Computed values

Within PBE+D3, a neutral Zn monovacancy (V$_{Zn}$) (site 1 of 2) in Mg$_3$CdZn$_2$O$_6$ (P3m1) (36-atom cell, chemical potentials of the pure elements) (remark: doubtful: it includes the strain energy of another functional's geometry) is found to have a defect formation energy of 5.76 eV.

A neutral Y monovacancy (V$_{Y}$) in YGaN$_2$ (P$\bar{4}$m2) (32-atom cell, chemical potentials of the pure elements) was studied in DFT (PBEsol), where its defect formation energy equals 7.76 eV.

Within PET-OMat-S (machine-learned potential), a neutral Hf vacancy in HfZrN2 (P-6m2) (36-atom cell, from the pure elements) is found to have a defect formation energy of 3.74 eV.

Within PET-OMat-S (machine-learned potential), a neutral Sn monovacancy (V$_{Sn}$) in ordered Sn$_{0.5}$Ge$_{0.5}$O$_2$ (Cmmm) (24-atom cell, chemical potentials of the pure elements) is found to have a defect formation energy of 10.29 eV.

A neutral Ge monovacancy (V$_{Ge}$) (site 5 of 11) in Ge$_{11}$Si (P3m1) (48-atom supercell, Si-rich conditions) was studied in DFT (r2SCAN) (remark: doubtful: it includes the strain energy of another functional's geometry), where its defect formation energy equals 2.88 eV.

Within DFT (r2SCAN), a neutral O vacancy (next to 1 Cu and 1 Li) in LiLa4CuO8 (Cmmm) (28-atom cell, from the pure elements) (remark: doubtful: it includes the strain energy of another functional's geometry) is found to have a defect formation energy of 2.77 eV.

A neutral Sb vacancy (site 2 of 2) in Bi2SbTe3 (P3m1) (36-atom cell, from the pure elements) was studied in PET-OMat-S+D3(BJ) (machine-learned potential), where its defect formation energy equals 0.91 eV.

A neutral Hf monovacancy (V$_{Hf}$) in a sheet of HfS$_2$ (36-atom supercell, Hf-rich conditions) was studied in PET-OMat-S (machine-learned potential), where its defect formation energy equals 6.05 eV.

A neutral Ta monovacancy (V$_{Ta}$) in TaMo (Cmmm) (32-atom supercell, Ta-rich conditions) was studied in r2SCAN+SOC (remark: doubtful: it includes the strain energy of another functional's geometry), where its defect formation energy equals 3.55 eV.

Within DFT (PBE), a neutral S monovacancy (V$_{S}$) (site 3 of 3) in Pb$_6$S$_5$Se (P$\bar{3}$m1) (36-atom cell, chemical potentials of the pure elements) (remark: doubtful: it includes the strain energy of another functional's geometry) is found to have a defect formation energy of 1.81 eV.

A neutral Bi monovacancy (V$_{Bi}$) in Li$_3$Bi (P6$_3$/mmc) (24-atom supercell, Li-rich conditions) was studied in DFT (PBEsol), where its defect formation energy equals 0.72 eV.

A neutral N vacancy (site 3 of 6) in In2AlN3 (Cm) (24-atom cell, from the pure elements) was studied in DFT (r2SCAN), where its defect formation energy equals 3.34 eV.

A neutral In monovacancy (V$_{In}$) (next to 2 As and 2 P) in In$_3$PAsSb (Imm2) (30-atom cell, chemical potentials of the pure elements) was studied in r2SCAN+D4 (remark: doubtful: it includes the strain energy of another functional's geometry), where its defect formation energy equals 4.02 eV.

Within PBE+D3(BJ), a neutral Se vacancy (site 1 of 4) in NbW3S4Se4 (Pm) (24-atom cell, from the pure elements) is found to have a defect formation energy of 3.20 eV.

Within RPBE, a neutral P vacancy (next to 2 Al and 2 In) in InAl2P3 (Imm2) (30-atom cell, from the pure elements) (remark: doubtful: it includes the strain energy of another functional's geometry) is found to have a defect formation energy of 2.68 eV.

A neutral Te-on-Se antisite (next to 1 Bi and 2 Sb) in Bi3Sb3Se4Te5 (P1) (30-atom cell, from the pure elements) was studied in PET-OMAD-S+D3(BJ) (machine-learned potential), where its defect formation energy equals 0.17 eV.